First-principles data

Within r2SCAN, Mg6IrGa2 (P-62m) is found to have an Ir 5d PDOS at EF (states/eV/Ir atom) of 0.21, a Ga 4s PDOS at EF (states/eV/Ga atom) of 0.047 and a Ga 4p PDOS at EF (states/eV/Ga atom) of 0.51.
tetragonal ScPd5Zn2 (I4/mmm, No. 139) was studied in r2SCAN, where its Sc 3d PDOS at EF (states/eV/Sc atom) equals 0.53, its Pd 4d PDOS at EF (states/eV/Pd atom) equals 0.17 and its Zn 3d PDOS at EF (states/eV/Zn atom) equals 0.012.
monoclinic Ba5PtN (C2/c, No. 15) was studied in r2SCAN, where its Ba 5d PDOS at EF (states/eV/Ba atom) equals 0.50, its Pt 5d PDOS at EF (states/eV/Pt atom) equals 0.026 and its N 2p PDOS at EF (states/eV/N atom) equals 0.13.
Within r2SCAN, tetragonal Ti4CuGe3 (I4/mcm, No. 140) is found to have a Ti 3d PDOS at EF (states/eV/Ti atom) of 1.21, a Cu 3d PDOS at EF (states/eV/Cu atom) of 0.11, a Ge 4s PDOS at EF (states/eV/Ge atom) of 0.011 and a Ge 4p PDOS at EF (states/eV/Ge atom) of 0.12.
Within r2SCAN, Pt8Zn2Ga (C2/m) is found to have a Pt 5d PDOS at EF (states/eV/Pt atom) of 0.83, a Zn 3d PDOS at EF (states/eV/Zn atom) of 0.011, a Ga 4s PDOS at EF (states/eV/Ga atom) of 0.058 and a Ga 4p PDOS at EF (states/eV/Ga atom) of 0.20.
monoclinic CaMg3Ga (P21/m, No. 11) was studied in r2SCAN, where its Ca 3d PDOS at EF (states/eV/Ca atom) equals 0.56, its Ga 4s PDOS at EF (states/eV/Ga atom) equals 0.021 and its Ga 4p PDOS at EF (states/eV/Ga atom) equals 0.66.
Within r2SCAN, tetragonal FeNi9Si2 (P4/mmm, No. 123) is found to have a Fe 3d PDOS at EF (states/eV/Fe atom) of 0.088, a Ni 3d PDOS at EF (states/eV/Ni atom) of 0.54 and a Si 3p PDOS at EF (states/eV/Si atom) of 0.12.
La3AlSn3 (C2/m) was studied in r2SCAN, where its La 5d PDOS at EF (states/eV/La atom) equals 1.02, its La 4f PDOS at EF (states/eV/La atom) equals 0.088, its Al 3p PDOS at EF (states/eV/Al atom) equals 0.24, its Sn 5s PDOS at EF (states/eV/Sn atom) equals 0.022 and its Sn 5p PDOS at EF (states/eV/Sn atom) equals 0.32.
Within r2SCAN, tetragonal SrCuGaGe2 (I-4m2, No. 119) is found to have a Sr 4d PDOS at EF (states/eV/Sr atom) of 0.12, a Cu 3d PDOS at EF (states/eV/Cu atom) of 0.070, a Ga 4s PDOS at EF (states/eV/Ga atom) of 0.085, a Ga 4p PDOS at EF (states/eV/Ga atom) of 0.082, a Ge 4s PDOS at EF (states/eV/Ge atom) of 0.027 and a Ge 4p PDOS at EF (states/eV/Ge atom) of 0.19.
Y2Ni4GeP3 (P4mm) was studied in r2SCAN, where its Y 4d PDOS at EF (states/eV/Y atom) equals 0.37, its Ni 3d PDOS at EF (states/eV/Ni atom) equals 0.42, its Ge 4s PDOS at EF (states/eV/Ge atom) equals 0.027, its Ge 4p PDOS at EF (states/eV/Ge atom) equals 0.26 and its P 3p PDOS at EF (states/eV/P atom) equals 0.18.
Within r2SCAN, tetragonal AgZnIn (P4/nmm, No. 129) is found to have an Ag 4d PDOS at EF (states/eV/Ag atom) of 0.031, a Zn 3d PDOS at EF (states/eV/Zn atom) of 0.004, an In 5s PDOS at EF (states/eV/In atom) of 0.091 and an In 5p PDOS at EF (states/eV/In atom) of 0.30.
Within r2SCAN, Ca2Ni3Cu (R-3m) is found to have a Ca 3d PDOS at EF (states/eV/Ca atom) of 0.31, a Ni 3d PDOS at EF (states/eV/Ni atom) of 0.83 and a Cu 3d PDOS at EF (states/eV/Cu atom) of 0.11.
tetragonal ScW2Al4 (I4/mmm, No. 139) was studied in r2SCAN, where its Sc 3d PDOS at EF (states/eV/Sc atom) equals 0.53, its W 5d PDOS at EF (states/eV/W atom) equals 0.80 and its Al 3p PDOS at EF (states/eV/Al atom) equals 0.12.
Within r2SCAN, orthorhombic Y6IrCu5 (Cmmm, No. 65) is found to have an Y 4d PDOS at EF (states/eV/Y atom) of 0.77, an Ir 5d PDOS at EF (states/eV/Ir atom) of 0.29 and a Cu 3d PDOS at EF (states/eV/Cu atom) of 0.12.
Within r2SCAN, L12 DyAl3 is found to have a Dy 5d PDOS at EF (states/eV/Dy atom) of 0.42 and an Al 3p PDOS at EF (states/eV/Al atom) of 0.17.
Within r²SCAN+rVV10, rhombohedral Bi3P (R3m, No. 160) is found to have a Bi 6s PDOS at EF (states/eV/Bi atom) of 0.010, a Bi 6p PDOS at EF (states/eV/Bi atom) of 0.076 and a P 3p PDOS at EF (states/eV/P atom) of 0.094.